DFT results

At the r2SCAN level, Mg2Zr2N (space group P-3m1) shows a volumetric mass density of 4.28 g/cm^3, an E_compound − E_competing phases of 25 meV atom⁻¹, an energy of cohesion of 4.72 eV per atom and a N(EF) of 0.47 per eV per atom. According to r2SCAN, Nd₃Pt₂Al₇ (space group R-3m) has a volumetric mass density of 7.08 g/cm^3 and a N(EF) of 0.441 per eV per atom. At the r2SCAN level, Nb₂CuSi₂ (space group Immm) shows a volumetric mass density of 7.00 g/cm^3, an E_compound − E_competing phases of 24 meV atom⁻¹, an energy of cohesion of 5.77 eV per atom and a N(EF) of 0.42 per eV per atom. According to r2SCAN, Zr₂Ta₂GeB₆ (space group P-6m2) has a volumetric mass density of 9.24 g/cm^3, an energy of cohesion of 7.04 eV per atom and a N(EF) of 0.288 per eV per atom. According to r2SCAN, Fe₄Co₃B₂ (space group P4/mmm) has a volumetric mass density of 7.88 g/cm^3, an E_compound − E_competing phases of 127 meV atom⁻¹, an energy of cohesion of 5.14 eV per atom and a N(EF) of 0.60 per eV per atom. According to r2SCAN, Hf4AlC3 (space group P63/mmc) has a volumetric mass density of 11.07 g/cm^3, an E_compound − E_competing phases of 0 meV atom⁻¹, an energy of cohesion of 7.43 eV per atom and a N(EF) of 0.16 per eV per atom. According to r2SCAN, IrPtBe₂ (space group Fm-3m) has a volumetric mass density of 15.33 g/cm^3, an E_compound − E_competing phases of -14 meV atom⁻¹, an energy of cohesion of 5.84 eV per atom and a N(EF) of 0.18 per eV per atom. According to r2SCAN, TiV₁₁B₈C₄ (space group Cmmm) has a volumetric mass density of 5.57 g/cm^3, an E_compound − E_competing phases of 67 meV atom⁻¹, an energy of cohesion of 6.45 eV per atom and a N(EF) of 0.61 per eV per atom.